DFT results

Formula, Symmetry, Method, Result
B2CeIr3, P6/mmm, r2SCAN, states at Fermi level with spin-orbit coupling 0.40 per eV per atom
FeSe4Ta4, Pbam, r2SCAN+rVV10, states at Fermi level with spin-orbit coupling 0.36 per eV per atom
MnTa3S6, P6322, r2SCAN, states at Fermi level with spin-orbit coupling 0.27 per eV per atom; cohesive energy with spin-orbit coupling 5.61 eV/atom
KO8Pb4, Cm, r2SCAN, states at Fermi level with spin-orbit coupling 0.11 per eV per atom
RuSbTe, Pmn21, r2SCAN, states at Fermi level with spin-orbit coupling 0.47 per eV per atom
FeNp2N3, Immm, r2SCAN, states at Fermi level with spin-orbit coupling 0.71 per eV per atom
AlPt5Sc, P4/mmm, r2SCAN, states at Fermi level with spin-orbit coupling 0.57 per eV per atom; cohesive energy with spin-orbit coupling 5.68 eV/atom
BiCa2Pd2, Immm, r2SCAN, states at Fermi level with spin-orbit coupling 0.38 per eV per atom
Ca2Ir4Si3Zn, P-4m2, r2SCAN, states at Fermi level with spin-orbit coupling 0.32 per eV per atom; cohesive energy with spin-orbit coupling 5.37 eV/atom
Hf3Pt12Al, P4/mmm, r2SCAN, states at Fermi level with spin-orbit coupling 0.29 per eV per atom; cohesive energy with spin-orbit coupling 6.24 eV/atom
IrRh4Ti5, P4/mmm, r2SCAN, states at Fermi level with spin-orbit coupling 0.86 per eV per atom; cohesive energy with spin-orbit coupling 5.88 eV/atom
Ca3Te8Y4, C2/m, r2SCAN+rVV10, states at Fermi level with spin-orbit coupling 0.28 per eV per atom
Au2In4Yb, P21/m, r2SCAN, states at Fermi level with spin-orbit coupling 0.73 per eV per atom
Y4Sb2PTe, P2/m, r2SCAN+rVV10, states at Fermi level with spin-orbit coupling 0.24 per eV per atom
BaTe4Th, C2/m, r2SCAN+rVV10, states at Fermi level with spin-orbit coupling 0.09 per eV per atom
In3NiPt2Sc3, P-62m, r2SCAN, states at Fermi level with spin-orbit coupling 0.68 per eV per atom